Relaxed structures from a DFT study of interstitial O near the interface of Al2O3 on Al0.25Ga0.75N(0001)

They can include metastable forms and reference structures, such as a clean host or a free molecule. Learned potentials proposed many of the starting structures, and made any amorphous part.

A periodic cell (Al71Ga56H4N75O80, charge -2), relaxed in r2SCAN:
286
Lattice="11.4785 0 0 -0.4415 11.47 0 -0.3357 -0.4538 23.5157" pbc="T T T"
N 3.478 0.878 0.029
N 5.561 3.177 0.058
N 10.952 4.777 0.106
N 7.839 5.482 0.072
N 0.787 10.088 0.076
N 0.344 1.665 0.209
N 8.72 2.395 0.17
N 2.507 3.959 0.18
N 4.727 6.293 0.236
N 6.915 8.588 0.193
N 6.524 0.162 0.323
N 1.733 7.07 0.289
N 10.033 7.83 0.337
N 3.94 9.325 0.252
N 9.089 10.918 0.333
Al 5.158 1.454 0.731
Ga 2.169 2.154 0.748
Ga 7.336 3.712 0.69
Ga 10.475 2.998 0.754
Ga 4.304 4.471 0.767
Ga 1.216 5.242 0.811
Ga 9.572 5.983 0.8
Ga 6.536 6.757 0.784
Al 3.489 7.566 0.845
Ga 0.352 8.341 0.845
Ga 2.557 10.612 0.756
Ga 10.936 11.325 0.806
Al 8.27 0.716 0.886
Ga 8.658 9.084 0.898
Al 5.654 9.829 0.856
N 5.163 1.385 2.68
N 2.143 2.152 2.724
N 10.513 2.961 2.711
N 7.391 3.719 2.694
N 4.309 4.484 2.739
N 6.524 6.791 2.747
N 3.393 7.554 2.739
N 5.655 9.886 2.748
N 2.546 10.66 2.726
N 8.232 0.676 2.766
N 1.232 5.298 2.769
N 9.61 6 2.762
N 0.39 8.297 2.794
N 8.72 9.083 2.819
N 10.938 11.362 2.754
Al 6.495 0.176 3.342
Al 3.437 0.92 3.345
Ga 5.63 3.188 3.324
Ga 2.542 3.966 3.345
Ga 3.863 9.356 3.348
Ga 0.358 1.687 3.363
Ga 8.73 2.47 3.354
Ga 10.947 4.738 3.386
Ga 7.83 5.494 3.36
Ga 4.75 6.277 3.353
Al 1.68 7.038 3.377
Ga 10.066 7.795 3.377
Ga 6.948 8.572 3.406
Ga 0.802 10.106 3.395
Ga 9.157 10.883 3.394
N 6.522 0.169 5.241
N 3.405 0.888 5.259
N 0.313 1.714 5.319
N 8.787 2.47 5.311
N 5.646 3.208 5.283
N 2.543 3.97 5.299
N 10.929 4.697 5.345
N 7.814 5.536 5.313
N 4.798 6.308 5.314
N 1.668 7.029 5.276
N 10.037 7.828 5.331
N 3.84 9.379 5.3
N 0.827 10.119 5.343
N 9.175 10.829 5.346
N 6.991 8.552 5.357
Ga 8.289 0.674 5.924
Ga 5.176 1.422 5.904
Ga 7.419 3.726 5.921
Ga 4.318 4.5 5.898
Ga 9.608 6.016 5.927
Al 6.534 6.795 5.915
Ga 3.433 7.574 5.924
Ga 0.349 8.318 5.941
Al 8.738 9.075 5.93
Ga 5.634 9.857 5.916
Al 2.554 10.624 5.929
Ga -0.086 -0.089 5.968
Ga 2.101 2.188 5.955
Al 10.506 2.95 5.954
Ga 1.226 5.248 5.958
N 5.168 1.436 7.846
N 4.272 4.49 7.836
N 6.547 6.794 7.8
N 8.763 9.087 7.822
N 2.578 10.602 7.823
N -0.045 -0.053 7.922
N 8.299 0.701 7.875
N 2.067 2.232 7.927
N 10.506 2.896 7.858
N 7.452 3.691 7.869
N 1.259 5.223 7.925
N 9.625 6.002 7.864
N 3.444 7.618 7.874
N 0.355 8.308 7.886
N 5.594 9.862 7.858
Ga 5.638 3.227 8.439
Ga 4.771 6.291 8.428
Ga 6.973 8.606 8.447
Ga 6.515 0.183 8.493
Ga 3.402 0.921 8.524
Al 8.76 2.441 8.475
Al 2.574 3.974 8.507
Ga 10.919 4.71 8.516
Ga 7.852 5.51 8.489
Ga 1.689 7.047 8.521
Ga 10.066 7.781 8.515
Al 3.865 9.376 8.481
Ga 0.822 10.088 8.541
Ga 9.204 10.875 8.497
Al 0.344 1.691 8.556
N 4.791 6.271 10.342
N 6.492 0.186 10.429
N 8.79 2.456 10.355
N 5.619 3.263 10.353
N 2.652 4.002 10.418
N 7.833 5.519 10.436
N 6.954 8.685 10.375
N 3.869 9.42 10.376
N 9.229 10.869 10.432
N 3.375 0.893 10.473
N 0.324 1.694 10.495
N 10.889 4.68 10.467
N 1.712 7.038 10.481
N 10.072 7.74 10.453
N 0.867 10.044 10.494
Ga 7.405 3.696 10.948
Ga 5.159 1.491 11.043
Al 4.404 4.543 10.99
Ga 1.233 5.225 10.959
Ga 6.529 6.853 10.983
Ga 3.515 7.597 10.986
Ga 8.766 9.094 11.01
Al 5.618 9.906 10.984
Ga -0.043 -0.163 11.148
Ga 8.293 0.668 11.061
Ga 2.12 2.24 11.122
Al 10.471 2.927 11.07
Al 2.562 10.615 11.13
Ga 9.573 5.982 11.198
Ga 0.35 8.255 11.156
H 8.345 0.639 12.593
O 4.781 4.701 12.736
O 6.686 7.346 12.738
O 5.387 9.931 12.725
O 4.889 1.823 12.814
O 7.325 3.332 12.769
O 0.93 5.151 12.752
O 3.969 7.473 12.764
O 9.115 8.958 12.825
O 10.375 2.992 12.895
O -0.23 10.808 12.941
O 2.6 10.813 12.926
O 1.824 2.548 12.972
O 9.087 6.051 13.042
O 0.221 7.948 13.024
Al 5.61 3.222 13.617
Al 8.242 7.629 13.592
Al 0.452 3.682 13.715
Al 5.374 8.31 13.708
Al 8.732 2.841 13.758
Al 4.089 6.004 13.777
Al 4.207 10.8 13.79
Al 10.66 9.297 13.891
Al 0.794 6.512 13.999
Al 1.592 -0.224 14.176
Al 2.754 2.455 14.508
O 2.507 5.995 14.523
O 8.635 1.272 14.633
O 4.153 3.51 14.832
O -0.302 5.083 14.77
O 6.99 8.574 14.768
O 4.258 9.336 14.842
O 5.497 0.388 14.905
Al 9.359 5.635 14.857
O 5.182 6.788 14.89
O 0.339 0.867 14.98
O 9.515 7.503 15.005
O 2.967 0.775 15.101
O 6.63 2.902 15.132
O 8.962 3.916 15.089
O 0.711 9.788 15.075
O 9.466 10.178 15.088
Al 10.11 0.437 15.254
O 1.295 3.165 15.342
Al 6.999 1.095 15.48
O 0.684 7.248 15.632
O 7.56 5.838 15.685
Al 7.998 9.566 15.853
Al 6.526 7.248 16.039
Al 7.478 4.11 16.239
Al 2.269 6.411 16.23
Al 4.464 0.774 16.384
O 7.272 11.03 16.437
Al 0.56 1.855 16.54
Al 4.451 3.893 16.546
Al -0.076 4.832 16.546
Al 0.935 8.82 16.531
Al 4.058 9.055 16.543
O 10.289 1.197 16.809
O 2.632 8.073 16.815
O 9.883 5.731 16.885
Al 9.621 7.499 16.893
O 3.502 5.284 17.028
O 7.988 8.22 17.018
O 6.128 1.341 17.095
O 3.82 2.333 17.15
O 5.342 7.983 17.24
O 5.98 4.367 17.316
O 10.769 8.78 17.311
O 3.956 10.672 17.32
O -0.216 3.322 17.447
O 1.212 5.542 17.405
O 8.543 3.734 17.692
Al 9.61 2.366 17.936
Al 7.15 0.291 17.968
O 1.492 1.306 17.979
O 1.533 9.76 18.343
Al 9.08 5.258 18.621
O 8.468 1.125 18.683
Al 2.629 5.332 18.666
Al 3.351 2.282 18.866
O 9.7 7.076 18.922
Al 5 7.543 18.938
Al 1.534 -0.119 19.044
Al 10.303 9.263 18.956
O 2.146 3.636 19.141
Al 5.819 4.568 19.122
O 5.908 10.682 19.108
O 8.684 10.018 19.237
Al 4.085 10.57 19.22
O -0.638 10.958 19.196
Al 0.322 3.328 19.3
O 4.5 5.886 19.281
O 3.745 8.749 19.338
O 3.401 0.535 19.464
O 10.554 2.075 19.464
O 10.69 4.814 19.493
O 1.654 6.649 19.481
Al 1.92 8.425 19.528
Al 9.839 0.407 19.577
O 4.852 3.116 19.583
O 7.506 5.117 19.606
Al -0.188 6.596 19.749
Al 7.104 9.538 19.692
O 6.453 7.956 19.804
O 0.062 8.467 20.006
O 1.564 -0.331 21.022
O 0.551 3.457 21.206
O 3.982 10.556 21.218
O 9.285 0.528 21.307
O 6.697 1.976 21.29
O 3.377 2.197 21.438
Al 5.206 2.846 21.435
O 5.764 4.689 21.413
O 2.946 5.054 21.418
O 2.019 8.634 21.368
Al 3.158 0.377 21.544
O 8.926 3.753 21.474
Al 7.57 5.038 21.515
O 10.785 6.259 21.482
O 7.208 9.647 21.476
O 7.997 6.834 21.625
O 4.801 7.55 21.624
Al 0.445 9.534 21.628
Al 10.603 4.426 21.683
O 9.987 9.195 21.678
Al 8.325 2.032 21.787
Al 2.223 3.556 21.804
Al 4.403 5.805 21.848
Al 6.592 7.97 21.75
Al 3.655 8.926 21.882
Al 9.608 7.453 22.021
Al 8.707 10.384 22.021
H 0.019 1.195 22.702
H 6.207 -0.304 22.812
H 1.393 6.61 22.782

A periodic cell (Al71Ga56H4N75O80), relaxed in r2SCAN:
286
Lattice="11.4785 0 0 -0.4415 11.47 0 -0.3357 -0.4538 23.5157" pbc="T T T"
N 3.49 0.883 0.024
N 5.577 3.174 0.045
N 2.529 3.997 0.127
N 10.947 4.794 0.117
N 7.843 5.492 0.073
N 0.802 10.088 0.065
N 0.355 1.68 0.2
N 8.721 2.395 0.154
N 4.712 6.287 0.204
N 6.922 8.59 0.192
N 6.534 0.161 0.319
N 1.734 7.078 0.28
N 10.04 7.841 0.333
N 3.948 9.325 0.257
N 9.114 10.918 0.338
Al 5.173 1.455 0.731
Ga 2.18 2.177 0.725
Ga 10.473 3.004 0.749
Ga 7.347 3.716 0.689
Ga 4.321 4.462 0.768
Ga 1.218 5.251 0.805
Ga 9.569 5.997 0.813
Ga 6.537 6.76 0.783
Al 3.486 7.569 0.845
Ga 2.565 10.619 0.761
Ga 10.958 11.337 0.808
Al 8.281 0.716 0.882
Ga 0.355 8.35 0.854
Ga 8.666 9.088 0.905
Al 5.664 9.833 0.861
N 5.166 1.391 2.676
N 2.148 2.167 2.702
N 10.51 2.968 2.705
N 7.392 3.723 2.69
N 4.311 4.488 2.73
N 6.517 6.796 2.739
N 3.393 7.556 2.734
N 5.655 9.89 2.749
N 2.547 10.666 2.724
N 8.234 0.681 2.761
N 1.234 5.302 2.76
N 9.607 6.011 2.768
N 0.389 8.305 2.796
N 8.719 9.088 2.821
N 10.945 11.37 2.752
Al 6.497 0.181 3.34
Al 3.437 0.93 3.336
Ga 5.633 3.191 3.321
Ga 2.543 3.974 3.343
Ga 3.864 9.361 3.346
Ga 0.361 1.698 3.352
Ga 8.73 2.474 3.352
Ga 10.946 4.744 3.379
Ga 7.825 5.499 3.357
Ga 4.746 6.28 3.353
Al 1.678 7.042 3.375
Ga 10.064 7.804 3.382
Ga 6.945 8.577 3.405
Ga 0.804 10.114 3.396
Ga 9.158 10.891 3.39
N 6.515 0.176 5.241
N 3.399 0.895 5.255
N 0.309 1.723 5.312
N 8.78 2.475 5.312
N 5.64 3.211 5.282
N 2.539 3.976 5.298
N 10.924 4.704 5.34
N 7.804 5.542 5.312
N 4.789 6.312 5.312
N 1.66 7.035 5.275
N 10.028 7.837 5.335
N 3.833 9.385 5.299
N 0.82 10.126 5.344
N 9.166 10.839 5.343
N 6.981 8.559 5.356
Ga 8.279 0.68 5.922
Ga 5.17 1.426 5.899
Ga 2.094 2.192 5.944
Al 10.5 2.957 5.945
Ga 7.412 3.731 5.914
Ga 4.315 4.504 5.891
Ga 1.219 5.253 5.949
Ga 9.599 6.022 5.914
Al 6.524 6.804 5.909
Ga 3.424 7.579 5.915
Ga 0.341 8.326 5.934
Al 8.725 9.087 5.923
Ga 5.626 9.865 5.913
Al 2.547 10.631 5.923
Ga 11.383 -0.08 5.955
N 4.269 4.492 7.835
N 6.529 6.805 7.798
N 8.739 9.103 7.819
N 2.564 10.607 7.825
N -0.065 -0.043 7.914
N 8.28 0.707 7.881
N 5.155 1.439 7.85
N 2.056 2.232 7.927
N 10.496 2.905 7.856
N 7.439 3.696 7.868
N 1.249 5.227 7.928
N 9.609 6.008 7.857
N 3.429 7.622 7.869
N 0.339 8.319 7.885
N 5.576 9.872 7.863
Ga 5.63 3.227 8.43
Ga 4.755 6.297 8.415
Ga 6.952 8.617 8.44
Ga 6.499 0.187 8.499
Ga 3.391 0.923 8.51
Al 0.328 1.695 8.54
Al 8.749 2.446 8.461
Al 2.571 3.973 8.484
Ga 10.903 4.72 8.499
Ga 7.833 5.519 8.466
Ga 1.675 7.057 8.502
Ga 10.038 7.794 8.484
Al 3.85 9.375 8.476
Ga 0.8 10.105 8.521
Ga 9.189 10.887 8.492
N 8.784 2.461 10.346
N 4.764 6.273 10.337
N 5.613 3.25 10.364
N 2.656 3.993 10.405
N 7.8 5.527 10.419
N 10.027 7.763 10.425
N 6.922 8.695 10.376
N 3.844 9.408 10.377
N 9.211 10.887 10.438
N 6.459 0.195 10.461
N 3.36 0.892 10.484
N 0.306 1.695 10.494
N 10.873 4.702 10.469
N 1.681 7.047 10.48
N 0.837 10.069 10.487
Ga 7.409 3.701 10.919
Ga 1.232 5.217 10.89
Ga 5.124 1.498 11.021
Al 4.408 4.546 10.97
Ga 6.499 6.864 10.967
Ga 3.488 7.59 10.991
Ga 8.727 9.115 10.991
Al 5.583 9.905 11
Ga 8.277 0.682 11.065
Ga 2.084 2.24 11.074
Al 10.46 2.938 11.051
Ga 0.305 8.288 11.071
Al 2.543 10.6 11.111
Ga -0.069 -0.161 11.176
Ga 9.528 6.009 11.153
H 8.31 0.667 12.598
O 7.371 3.318 12.749
O 4.87 4.702 12.719
O 1.074 5.08 12.722
O 6.613 7.338 12.738
O 5.321 9.909 12.742
O 3.933 7.419 12.78
O 9.017 9.007 12.822
O 4.75 1.977 12.851
O 10.422 2.983 12.878
O 0.071 7.976 12.947
O 2.578 10.772 12.906
O 1.893 2.493 12.997
O 9.033 6.113 13.006
O -0.261 10.785 12.995
Al 5.742 3.311 13.628
Al 8.174 7.653 13.56
Al 0.515 3.617 13.69
Al 0.533 6.464 13.682
Al 5.337 8.313 13.718
Al 8.788 2.824 13.761
Al 4.199 5.973 13.756
Al 10.54 9.264 13.897
Al 4.151 10.746 13.855
Al 3.335 2.166 13.986
Al 1.157 11.147 14.196
O 8.72 1.252 14.626
O -0.408 5.317 14.62
O 1.998 6.916 14.591
O 2.712 5.583 14.732
O 5.576 0.38 14.839
O 4.206 3.5 14.849
Al 9.292 5.677 14.828
O 6.987 8.573 14.768
O 5.154 6.803 14.931
O 4.234 9.303 14.883
O 3.135 0.67 14.976
O 9.599 7.574 14.987
O 0.473 0.784 15.097
O 6.721 2.872 15.095
O 9.018 3.925 15.074
O 0.779 9.636 15.115
O 9.494 10.189 15.131
Al 10.197 0.441 15.275
O 0.838 3.339 15.418
Al 7.077 1.06 15.457
O 7.519 5.827 15.547
Al 8.023 9.544 15.863
Al 6.543 7.244 16.035
Al 7.496 4.106 16.208
Al 4.541 0.752 16.371
Al -0.123 4.716 16.355
Al 2.351 6.335 16.424
O 7.294 11.008 16.441
Al 0.56 1.92 16.578
Al 4.346 3.863 16.602
Al 4.041 9.021 16.58
O 10.317 1.267 16.802
O 9.744 5.679 16.832
O 2.544 8.077 16.837
Al 1.018 9.108 16.775
O 0.76 6.068 16.94
Al 9.67 7.461 16.916
O 8.01 8.161 16.989
O 6.169 1.337 17.058
O 3.817 2.259 17.135
O 5.934 4.403 17.24
O 5.335 7.95 17.241
O 3.283 5.112 17.342
O 10.832 8.765 17.298
O 3.968 10.659 17.313
O -0.213 3.391 17.575
O 8.493 3.689 17.688
Al 7.173 0.29 17.962
O 1.522 1.323 18.011
Al 9.621 2.375 17.976
O 1.579 9.814 18.37
Al 9.081 5.241 18.573
O 8.495 1.106 18.68
Al 3.266 2.228 18.818
O 9.739 7.115 18.869
Al 5.075 7.579 18.961
Al 10.288 9.199 18.974
Al 1.528 -0.087 19.113
Al 5.889 4.541 19.065
O 5.911 10.703 19.11
O 2.105 3.582 19.231
Al 2.928 5.217 19.248
O 8.689 10.01 19.209
Al 4.094 10.571 19.234
O -0.626 10.915 19.185
O 4.659 5.918 19.334
O 3.759 8.735 19.291
Al 0.281 3.356 19.356
O 1.694 6.558 19.389
O 3.407 0.524 19.484
O 10.568 2.049 19.506
O 4.789 3.183 19.535
O 10.641 4.835 19.516
Al 1.957 8.363 19.522
Al 9.856 0.38 19.58
O 7.528 5.123 19.581
Al -0.168 6.569 19.701
Al 7.118 9.594 19.732
O 6.509 8.001 19.815
O 0.128 8.428 19.956
O 1.583 -0.344 21.029
O 6.708 1.978 21.224
O 0.543 3.519 21.235
O 3.043 5.031 21.183
O 3.991 10.534 21.209
O 9.294 0.515 21.303
O 2.052 8.589 21.349
O 3.404 2.199 21.44
Al 5.222 2.842 21.422
O 5.794 4.665 21.428
O 8.927 3.758 21.476
Al 7.588 5.039 21.52
O 10.822 6.286 21.466
O 7.238 9.668 21.504
Al 3.183 0.374 21.559
O 8.021 6.834 21.613
O 4.827 7.554 21.606
O 10.021 9.19 21.626
Al 0.476 9.511 21.628
Al 10.587 4.462 21.713
Al 8.328 2.027 21.771
Al 2.237 3.55 21.759
Al 4.469 5.806 21.848
Al 6.627 7.984 21.762
Al 3.674 8.919 21.905
Al 9.63 7.454 22.02
Al 8.748 10.385 22.037
H 0.015 1.204 22.693
H 6.223 -0.309 22.808
H 1.362 6.646 22.775

A periodic cell (Al71Ga56H4N75O80, charge -1, net moment 1 μB), relaxed in r2SCAN:
286
Lattice="11.4785 0 0 -0.4415 11.47 0 -0.3357 -0.4538 23.5157" pbc="T T T"
N 3.48 0.905 0.022
N 5.569 3.19 0.061
N 2.516 4.016 0.115
N 10.931 4.814 0.107
N 7.834 5.513 0.079
N 0.786 10.107 0.062
N 0.344 1.699 0.196
N 8.71 2.416 0.155
N 4.699 6.311 0.206
N 6.911 8.609 0.188
N 6.524 0.179 0.321
N 1.722 7.098 0.274
N 10.025 7.86 0.325
N 3.936 9.348 0.255
N 9.101 10.938 0.334
Al 5.163 1.474 0.732
Ga 2.171 2.198 0.717
Ga 10.463 3.026 0.742
Ga 7.335 3.738 0.689
Ga 4.31 4.481 0.758
Ga 1.205 5.267 0.792
Ga 9.558 6.015 0.808
Ga 6.526 6.777 0.779
Al 3.474 7.59 0.839
Ga 0.34 8.366 0.844
Ga 2.552 10.64 0.754
Ga 10.944 11.355 0.803
Al 8.271 0.737 0.88
Ga 8.654 9.106 0.899
Al 5.654 9.85 0.859
N 5.158 1.398 2.678
N 2.14 2.177 2.698
N 10.504 2.978 2.7
N 7.387 3.734 2.693
N 4.301 4.498 2.725
N 6.51 6.805 2.737
N 3.382 7.567 2.729
N 5.648 9.899 2.747
N 2.537 10.676 2.72
N 10.936 11.38 2.748
N 8.227 0.692 2.76
N 1.226 5.312 2.751
N 9.601 6.021 2.766
N 0.381 8.313 2.789
N 8.713 9.098 2.817
Al 6.49 0.189 3.338
Al 3.428 0.938 3.333
Ga 0.353 1.707 3.349
Ga 5.625 3.201 3.315
Ga 2.534 3.984 3.337
Ga 4.738 6.29 3.347
Ga 3.854 9.369 3.341
Ga 8.725 2.484 3.351
Ga 10.939 4.754 3.377
Ga 7.82 5.51 3.357
Al 1.669 7.05 3.37
Ga 10.057 7.812 3.381
Ga 6.94 8.584 3.402
Ga 0.795 10.121 3.391
Ga 9.152 10.898 3.388
N 6.513 0.174 5.237
N 3.393 0.894 5.252
N 0.303 1.722 5.309
N 8.779 2.475 5.31
N 5.637 3.213 5.276
N 2.533 3.976 5.291
N 10.921 4.704 5.338
N 7.804 5.543 5.312
N 4.786 6.312 5.306
N 1.655 7.032 5.271
N 10.026 7.836 5.333
N 3.828 9.381 5.292
N 0.814 10.124 5.339
N 9.165 10.836 5.34
N 6.981 8.556 5.352
Ga 8.279 0.678 5.917
Ga 5.167 1.427 5.893
Ga 2.088 2.193 5.943
Al 10.499 2.958 5.949
Ga 7.409 3.73 5.914
Ga 4.309 4.504 5.886
Ga 9.6 6.021 5.922
Al 6.52 6.801 5.909
Ga 3.42 7.573 5.916
Ga 0.339 8.323 5.936
Al 8.725 9.083 5.927
Ga 5.622 9.859 5.905
Al 2.541 10.625 5.917
Ga 11.38 -0.082 5.957
Ga 1.214 5.252 5.954
N 5.157 1.433 7.841
N 4.262 4.483 7.825
N 6.526 6.793 7.796
N 8.744 9.09 7.821
N 5.575 9.853 7.847
N 2.56 10.587 7.814
N -0.063 -0.053 7.914
N 8.285 0.695 7.871
N 2.051 2.225 7.922
N 10.498 2.901 7.86
N 7.442 3.689 7.866
N 1.248 5.215 7.93
N 9.618 6 7.864
N 3.427 7.602 7.868
N 0.341 8.306 7.885
Ga 5.626 3.229 8.427
Ga 4.754 6.277 8.429
Ga 6.954 8.603 8.441
Ga 6.503 0.166 8.476
Ga 3.385 0.906 8.486
Al 0.325 1.684 8.549
Al 8.752 2.433 8.461
Al 2.572 3.964 8.495
Ga 10.909 4.713 8.527
Ga 7.839 5.515 8.468
Ga 1.673 7.04 8.515
Ga 10.047 7.785 8.504
Al 3.849 9.355 8.468
Ga 0.799 10.088 8.531
Ga 9.191 10.875 8.499
N 8.792 2.436 10.341
N 4.767 6.239 10.347
N 6.465 0.155 10.42
N 3.358 0.862 10.443
N 5.614 3.25 10.354
N 2.658 3.97 10.41
N 7.816 5.522 10.414
N 10.045 7.752 10.445
N 6.928 8.673 10.371
N 3.844 9.377 10.361
N 9.213 10.87 10.442
N 0.303 1.675 10.501
N 10.884 4.689 10.505
N 1.681 7.017 10.485
N 0.835 10.04 10.492
Ga 5.14 1.464 10.938
Ga 7.421 3.692 10.89
Ga 1.244 5.193 10.941
Al 4.404 4.526 11.045
Ga 6.497 6.84 10.972
Ga 3.489 7.558 10.998
Ga 8.733 9.098 11
Al 5.581 9.874 10.996
Ga 8.268 0.658 11.065
Ga 2.093 2.209 11.053
Al 10.457 2.92 11.081
Ga 0.322 8.256 11.126
Al 2.548 10.574 11.092
Ga -0.068 -0.19 11.195
Ga 9.535 6.006 11.187
H 8.228 0.602 12.594
O 4.817 1.881 12.732
O 7.406 3.341 12.705
O 6.584 7.34 12.726
O 5.285 9.856 12.728
O 4.774 4.649 12.809
O 1.213 5.036 12.79
O 3.863 7.362 12.782
O 9.032 8.98 12.825
O 10.44 2.992 12.898
O 2.571 10.754 12.875
O 1.932 2.408 12.992
O 8.998 6.134 13.011
O 0.169 7.918 13.005
O -0.268 10.748 13.011
Al 5.784 3.249 13.578
Al 8.123 7.665 13.563
Al 0.571 3.557 13.677
Al 5.259 8.237 13.702
Al 8.753 2.867 13.844
Al 0.806 6.468 13.802
Al 3.42 1.998 13.877
Al 3.909 5.946 13.928
Al 4.148 10.722 13.857
Al 10.539 9.19 13.951
Al 1.151 11.107 14.194
O 8.78 1.225 14.582
O -0.359 5.469 14.648
O 2.287 6.608 14.725
O 5.621 0.357 14.797
Al 9.339 5.749 14.798
O 6.956 8.576 14.761
O 3.164 0.559 14.935
O 4.532 2.93 14.901
O 5.103 6.801 14.916
O 4.187 9.283 14.875
O 6.961 2.866 14.992
O 3.307 4.614 15.003
O 9.582 7.637 14.999
O 0.506 0.77 15.125
O 9.134 3.995 15.109
O 0.742 9.616 15.13
O 9.483 10.188 15.144
Al 10.226 0.431 15.267
Al 7.119 1.044 15.413
O 0.748 3.352 15.415
O 7.526 5.862 15.502
Al 7.995 9.549 15.854
Al 6.487 7.241 16.005
Al 7.509 4.153 16.176
Al 4.541 0.865 16.307
Al -0.174 4.753 16.341
O 7.28 11.023 16.439
Al 4.192 3.95 16.465
Al 2.295 6.39 16.495
Al 0.533 1.95 16.585
Al 4.001 9.064 16.578
O 10.299 1.289 16.79
Al 0.978 9.162 16.809
O 9.706 5.735 16.869
Al 9.633 7.508 16.934
O 2.486 8.141 16.883
O 6.169 1.405 16.992
O 0.705 6.092 17.011
O 7.97 8.182 16.999
O 3.738 2.328 17.139
O 5.864 4.429 17.129
O 5.294 7.974 17.232
O 10.797 8.81 17.331
O 3.96 10.727 17.285
O 3.239 5.207 17.446
O -0.249 3.429 17.583
O 8.456 3.721 17.684
Al 7.13 0.339 17.93
O 1.462 1.377 18.049
Al 9.593 2.406 17.959
O 1.558 9.882 18.393
Al 9.051 5.273 18.576
O 8.459 1.137 18.66
Al 3.253 2.282 18.822
Al 5.852 4.56 18.95
O 9.712 7.167 18.911
Al 5.056 7.609 18.952
Al 10.247 9.224 19.01
Al 1.488 -0.034 19.138
O 5.877 10.765 19.099
O 8.653 10.052 19.227
Al 4.058 10.621 19.195
O -0.66 10.945 19.218
O 2.086 3.616 19.284
Al 2.908 5.265 19.276
O 3.744 8.777 19.286
Al 0.255 3.374 19.353
O 4.67 5.948 19.372
O 1.677 6.606 19.429
O 3.381 0.573 19.491
O 10.519 2.084 19.506
O 4.792 3.216 19.531
O 10.609 4.863 19.538
Al 1.943 8.409 19.523
Al 9.814 0.413 19.573
O 7.474 5.145 19.556
Al -0.181 6.602 19.698
Al 7.072 9.655 19.734
O 6.482 8.055 19.813
O 0.116 8.472 19.969
O 1.563 -0.299 21.046
O 6.689 1.993 21.232
O 0.511 3.529 21.242
O 3.022 5.072 21.2
O 3.978 10.572 21.204
O 9.266 0.546 21.303
O 3.405 2.235 21.446
Al 5.215 2.88 21.405
O 2.042 8.636 21.352
O 8.895 3.79 21.471
O 5.774 4.681 21.484
Al 7.551 5.061 21.502
O 10.813 6.318 21.472
O 7.202 9.708 21.509
Al 3.178 0.41 21.55
O 7.996 6.855 21.602
O 4.811 7.588 21.612
O 9.992 9.214 21.621
Al 0.461 9.544 21.622
Al 2.217 3.576 21.735
Al 10.562 4.491 21.693
Al 8.309 2.056 21.771
Al 4.46 5.836 21.844
Al 6.608 8.015 21.751
Al 3.664 8.958 21.899
Al 9.608 7.475 22.01
Al 8.723 10.413 22.029
H 0.006 1.223 22.69
H 6.212 -0.289 22.811
H 1.351 6.664 22.768
